{"compound": "hexagonal Pd3In", "space_group": "P63/mmc, No. 194", "system": "(10-10) surface plane, 9.8 Å film", "method": "rVV10", "WF [eV]": 4.89}